tetragonal ordered CsCl0.5Br0.5 in #123, +3.6% biaxial strain in the (001) plane | DFT-HSE06 | computed direct gap Eg,dir: 5.724 eV
cubic Al3Co in #221 | DFT-PBEsol | lowest optical phonon frequency at Γ (imaginary shown as negative): 149.5 cm⁻¹
rhombohedral Al2GaO6Sc in #146 | TPSS | harmonic average of the effective mass of holes over crystal directions: 1.671 m₀
rhombohedral AlCrN3W in #155 | SevenNet-l3i5 (machine-learned potential) | lowest optical phonon frequency at Γ (imaginary shown as negative): -79.40 cm⁻¹
In2PSb in P4/mmm | PET-MAD-S 1.6 (machine-learned potential) | bulk modulus B: 65 GPa
hexagonal LiSiY in #189, on the lattice of YAgSi | DFT-PBEsol | mean nearest-neighbour distance: 2.753 Å | average nearest-neighbor distance at the 12-coordinate Li site: 2.986 Å
tetragonal O2SeSrZr in #123, on the lattice of SrZrO2S | LDA (VWN) | computed energy gap: 1.8 eV
orthorhombic MgO4Te in #63 | DFT-PBEsol (remark: doubtful) | harmonic average of the effective mass of holes over crystal directions: 2.608 m₀
delta′-NTi2, at 5 GPa | LAK | computed energy gap: 0.0 eV
ordered W0.5Mo0.5Se0.5STe0.5, nanosheet, -0.8% uniaxial strain along a shortest lattice vector | HSE06@PBE | computed direct gap Eg,dir: 2.197 eV
monoclinic As2CrP2 in #14 | DFT-PBE | maximum atom-resolved spin moment: 2.060 Bohr magnetons
CdHgTe2 in P3m1 | PET-OMat-S+D3(BJ) (machine-learned potential) | volume per atom: 35 Å^3/atom